Computed values

formula; space group; method; remark; E_form [eV per atom]; experiment
monoclinic iridium diphosphide (IrP2); P2_1/c; AM05; doubtful: it includes the strain energy of another functional's geometry; -0.8; -
tetragonal Ba9Ga4; I4/m; HSE06 hybrid DFT; doubtful: it includes the strain energy of another functional's geometry; -0.2; -
orthorhombic Ba2MgBi2; Cmc2_1; r2SCAN meta-GGA; -; -1.0; -
hexagonal Zr6RuIn2; P-62m; BLYP; -; -0.3; -
trigonal HfTi4S4Se6; P3m1; DFT-LDA; doubtful: it includes the strain energy of another functional's geometry; -1.3; -
tetragonal CoAg2Al2; I4mm; PET-OMat-S (machine-learned potential); -; -0.1; -
trigonal CoAl5; P-3m1; HSE06 hybrid DFT; doubtful: it includes the strain energy of another functional's geometry; -0.1; -
monoclinic Sc5SiSe3S; Cm; r2SCAN meta-GGA; -; -1.7; -
tetragonal Ta2Rh2In; I4/mmm; HSE06 hybrid DFT; doubtful: it includes the strain energy of another functional's geometry; -0.6; -
monoclinic Ba3Al2Ge4; C2/m; r2SCAN meta-GGA; doubtful: it includes the strain energy of another functional's geometry; -0.6; -
rhombohedral Sc2InSe; R-3m; DFT-LDA; doubtful: it includes the strain energy of another functional's geometry; -1.1; -
Ag2CuAl4; Imm2; PET-OMAD-S (machine-learned potential); -; 0.0; -
orthorhombic bismuth(III) telluride (Bi2Te3); Pnma; r²SCAN+rVV10; doubtful: it includes the strain energy of another functional's geometry; -0.2; Bi2Te3 (R-3m): formation enthalpy = -0.1626 eV/atom (298 K, thermochemical measurement)
orthorhombic Y2PdGe; Amm2; HSE06 hybrid DFT; doubtful: it includes the strain energy of another functional's geometry; -1.1; -
monoclinic TaHf2S4Te2; Cm; r²SCAN+rVV10; -; -1.2; -
Co2Ti3Ge4; C2/m; PET-OMat-S (machine-learned potential); -; -0.5; -
monoclinic IrInO4; P2_1/c; MACE-MPA-0 (machine-learned potential); -; -1.2; -
orthorhombic NbMoS4; Pmmn; MS-PBEl; doubtful: it includes the strain energy of another functional's geometry; -0.9; -
monoclinic Sn6AsTe3S2; C2/m; r2SCAN meta-GGA; -; -0.2; -
tetragonal ScZrInGa; P4mm; r2SCAN meta-GGA; -; -0.5; -
monoclinic Pd2Au2Cu; C2/m; TPSS; doubtful: it includes the strain energy of another functional's geometry; -0.1; -
rhombohedral BaIr2PdGa4; R-3m; r2SCAN meta-GGA; -; -0.6; -
L12 VPd3; -; DFT (PBEsol); not the ground state; -0.2; -
orthorhombic Ta2Ni3Rh; Amm2; MACE-MPA-0 (machine-learned potential); -; -0.4; -
orthorhombic Ba6Mg2In; Fmmm; r²SCAN+SOC; doubtful: it includes the strain energy of another functional's geometry; -0.2; -
monoclinic RaPtBr5Cl; Cm; r2SCAN meta-GGA; -; -1.3; -
orthorhombic Yb3Ag2HgGe3; Amm2; MACE-MPA-0 (machine-learned potential); -; -0.5; -
rhombohedral CdInAsS; R3m; HSE06 hybrid DFT; -; -0.6; -
K4Li2AlGaP4; I222; r2SCAN meta-GGA; -; -0.7; -
tetragonal Fe3Co; P4/nmm; SevenNet-l3i5 (machine-learned potential); -; -0.1; -
monoclinic HfNb2Te6; C2/m; rev-vdW-DF2; -; -0.5; -
tetragonal Sc8Si; I4/mmm; MACE-MPA-0 (machine-learned potential); -; -0.1; -